| Crystal | Space group | System | Functional | Remark | Result |
|---|---|---|---|---|---|
| BP | F-43m | 30° Shockley partial, Burgers vector 1/6⟨112⟩, line along ⟨110⟩, glide plane (111), core structure: shuffle set, without the glide set's core column, dipole array with cores 15 Å apart | dielectric-dependent r2SCAN hybrid on r2SCAN geometries | the same calculation in HSE06 missed its lab check | highest filled level above the bulk valence band (over both cores, with a bulk gap of 2.0 eV) 0.33 eV; lowest empty level above the bulk valence band (over both cores, with a bulk gap of 2.0 eV) 1.14 eV |
| GaP | F-43m | perfect screw dislocation, Burgers vector 1/2⟨110⟩, line along ⟨110⟩, core structure: glide set, reconstructed with a double period, dipole array with cores 19 Å apart | r²SCAN | the same calculation in HSE06 missed its lab check | highest filled level above the bulk valence band (with a bulk gap of 1.85 eV) 0.16 eV; lowest empty level above the bulk valence band (with a bulk gap of 1.85 eV) 1.38 eV |
| SiC | P63mc | basal 90° Shockley partial, 4H polytype, Burgers vector 1/3⟨1-100⟩, line along ⟨11-20⟩, glide plane (0001), core structure: glide set, with the single-period reconstruction, dipole array with cores 19 Å apart | HSE06 on r2SCAN geometries | this method missed its lab check | highest filled level above the bulk valence band (over both cores, with a bulk gap of 3.14 eV) 0.50 eV; lowest empty level above the bulk valence band (over both cores, with a bulk gap of 3.14 eV) 2.61 eV |
| InP | F-43m | 30° Shockley partial, Burgers vector 1/6⟨112⟩, line along ⟨110⟩, glide plane (111), core structure: glide set, unreconstructed, dipole array with cores 20 Å apart | HSE06 on r2SCAN geometries | this method missed its lab check; the cell has little or no gap, so it may not be converged | highest filled level above the bulk valence band (over both cores, with a bulk gap of 1.36 eV) 0.73 eV; lowest empty level above the bulk valence band (over both cores, with a bulk gap of 1.36 eV) 0.95 eV |